PBEsol run on Mn4Ni3Pd [I4/mmm, no. 139] finished: V/N = 13 A^3/atom
LDA run on CaAsSe3 [P1, no. 1], substitutional iodine on the selenium site (I_Se) (site 4 of 6), site fraction 1/18 (remark: doubtful: it includes the strain energy of another functional's geometry) finished: substitution energy = -0.1 eV
r2SCAN+rVV10 run on La3AuS6 [P-1, no. 2], substitutional yttrium on the lanthanum site (Y_La) (7-fold site), site fraction 1/9 (remark: doubtful: it includes the strain energy of another functional's geometry) finished: substitution energy = 0.3 eV
rev-vdW-DF2 run on ordered In0.5Ga0.5Se0.25Te0.75 [P3m1, no. 156], substitutional lead on the indium site (Pb_In) (site 1 of 2), site fraction 1/8 finished: calculated energy gap between occupied and unoccupied states = 0.000 eV